Calculated properties

Calculations on thermal ALD of TiSi2 on Si/Ti-terminated C54-TiSi2(131) (axes a < b < c) from Ti(CH3)Cl3, then SiH3CH3 (doses: 10 Pa for 2 s then 100 Pa for 10 s, with 5 s purges) with a mean-field microkinetic model on r2SCAN+rVV10//rev-vdW-DF2 (worse than guessing on published processes) (remark: this model missed its lab check; growth from the precursor alone may be false; the model has no sink for the precursor's carbon, so any that stays limits growth; saturation is unsure, as dense layers rebuild the surface; no growth of TiSi2, with solid C favoured; that may be false, as this functional puts deposition too far uphill; the outcome rests on a by-product's vapour pressure, which is very unsure) yield a net Si loading per cycle at T = 200 °C of 0.00 atoms/nm² and a net Ti loading per cycle at T = 200 °C of 0.00 atoms/nm².
With HISS, we obtain for interstitial Cl in amorphous In-Ga-Zn oxide (In:Ga:Zn = 2:3:1) (Fermi level at the conduction band minimum, against ½Cl2) (remark: a learned potential made the glass; not checked against measurements) a σ(E_f) over sites, q = -1 of 0.76 eV.
With r2SCAN+rVV10, we obtain for a free-standing (001) slab of polar orthorhombic (Pca21) ZrO2 with 8 cation layers (uncapped clean surfaces, c-axis polar, sides named for the polarization inherited from the bulk on cutting) (remark: this method missed its lab check; the film left that phase as it relaxed, and what it became depends on the search) an expansion (+) or contraction (−) of the 7–8 cation layer spacing relative to bulk (numbering starts at the face the polarization points toward) of 4.5 %.
Calculations on an ordered monolayer of the carboxylic acid C5H10O2 (R-COOH → RCOO* + H*, R = butyl, H* on a surface anion) on pristine (010) surface of β-Ga2O3 with rev-vdW-DF2 (remark: this kind of calculation missed its lab check) yield an optimal packing density among 1.46, 2.91 and 4.37 (lowest energy per molecule) of 1.46 molecules/nm².
Calculations on an isolated Sb atom adsorbed on the basal plane of single-layer 1T-PtS2 with transition-state theory on PBEsol (remark: the same calculation in r2SCAN+rVV10 missed its lab check on barriers; functionals disagree on its spin; the prefactor is assumed, and may be tenfold off; only a scale, as the barrier is under 3 kT) yield a hop frequency per pathway in the easiest direction at 100 °C of 4.9e+11 s⁻¹, a hop frequency per pathway in the easiest direction at 250 °C of 1.5e+12 s⁻¹ and a hop frequency per pathway in the easiest direction at 400 °C of 3e+12 s⁻¹.
Calculations on a metal-ferroelectric-metal stack of (111)-oriented Pca2_1 Hf0.5Zr0.5O2 and Pt(111) electrodes at zero bias (6 cation planes thick, ordered alloy, fcc Pt strained to fit the film, abrupt single-domain model, polarization counted from cubic fluorite, with Al in place of all the outermost cations and 1/2 O removed for each outermost cation at its top interface, polarized toward the top interface, planes counted from the interface that the polarization points away from) with r2SCAN+rVV10 (remark: not checked against measurements; an electrode reconstructed) yield an out-of-plane polar cation–anion displacement in cation layer 1 of 0.14 Å, an out-of-plane polar cation–anion displacement in cation layer 2 of 0.18 Å, an out-of-plane polar cation–anion displacement in cation layer 3 of 0.18 Å, an out-of-plane polar cation–anion displacement in cation layer 4 of 0.18 Å and an out-of-plane polar cation–anion displacement in cation layer 5 of 0.18 Å.
Calculations on Mo(C6H6)2→SiH4→H2 thermal ALD of MoSi2 on Mo/Si-terminated tetragonal MoSi2 (110) (doses: 10 Pa for 2 s then 100 Pa for 10 s then 100 Pa for 10 s, with 5 s purges) with a mean-field microkinetic model on rev-vdW-DF2 (worse than guessing on published processes) (remark: this model missed its lab check; the model has no sink for the precursor's carbon, so any that stays limits growth; self-limited growth, with solid SiC favoured) yield a net Mo loading per cycle at T = 200 °C of 0.85 atoms/nm² and a net Si loading per cycle at T = 200 °C of 1.7 atoms/nm².
With RPBE on r2SCAN+rVV10 geometries, we obtain for a ferroelectric o-phase (Pca21) Hf0.5Zr0.5O2 (001) layer between two grounded Ta-terminated TaN (111) contacts (8 cation planes thick, ordered alloy, rock-salt TaN strained to fit the film, abrupt single-domain model, polarization counted from cubic fluorite, with 1/2 O removed and 1/2 N added for each outermost cation at its top interface, polarized toward the top interface) (remark: the same calculation in HSE06 missed its lab check; an electrode reconstructed; a band edge is near the Fermi level in r2SCAN+rVV10, so carriers may spill into the film; electrons in the film probably pin an interface's barrier) an electron barrier height for polarization directed away from the interface of 0.81 eV, a Schottky barrier for electrons ΦBn (P toward the contact) of 0.16 eV, a hole Schottky barrier height with polarization pointing away from the interface of 3.33 eV and a hole barrier Φh at the interface with positive bound polarization charge of 3.98 eV.
With r2SCAN on r2SCAN+rVV10 geometries, we obtain for a free-standing (001) film of 6 cation layers cut from polar orthorhombic (Pca21) Hf0.5Zr0.5O2 (polar axis c, Hf and Zr in alternate planes, 1×2 cell, with 2 × (OH⁻ added on the positive face and H⁺ added on the negative face), doped with 1 N for O and 1 F for O per 53 Å² cell, dopants in the middle layers) (remark: not checked against measurements) a ΔE_sol for host + HF + NH3 → N-doped host + H2O of 1.759 eV per N.
With HSE06 ΔSCF on r2SCAN+rVV10 geometries, we obtain for a C atom (bonded to 2 H, N and C; one of 4 alike) of intact adsorbed SiH2(NEt2)2 on hydroxylated monoclinic HfO2(-111), with 2.3 terminal OH and 2.3 bridging OH per nm² (coverage 0.57 per nm²) (remark: not checked against measurements) a C 1s binding energy shift relative to gas-phase SiH2[N(C2H5)2]2 (C bonded to 2 H, N and C) of -0.99 eV.
Calculations on antimony cluster (n = 3) on a monolayer MoSe2 support (most stable cluster geometry obtained, surface reaction not included) with rev-vdW-DF2 (remark: the same calculation in r2SCAN+rVV10 missed its lab check; a much lower form may have been missed) yield a per-atom dissociation energy of the supported cluster into isolated adatoms of 1.80 eV, a dissociation energy for loss of one atom as an isolated adatom of 2.36 eV and an Eb/n relative to isolated gas-phase atoms (positive = bound) of 2.13 eV.
Calculations on an O atom (of a hydroxyl; neighbours Zn at 1.97 Å (which has 4 O), Zn at 2.10 Å (3 O), Zn at 2.12 Å (4 O); H at 0.973 Å; 0.97 Å from the defect) at interstitial H (charge -1; as a hydroxyl; nearest metals Zn at 2.6 Å, Zn at 2.7 Å, Zn at 2.9 Å, Ga at 3.0 Å and In at 3.2 Å) in amorphous In-Ga-Zn oxide (In:Ga:Zn = 1:3:6) with HSE06 ΔSCF on r2SCAN geometries (remark: a learned potential made the glass; it may ionize in a larger cell; metals trap two of the electrons, and in HSE06 such forms are almost never as stable as charge +1; without the cell's charged background, about 0.2 eV higher per unit of positive charge) yield an O 1s binding energy relative to the average for oxygen in the defect-free film of 0.60 eV.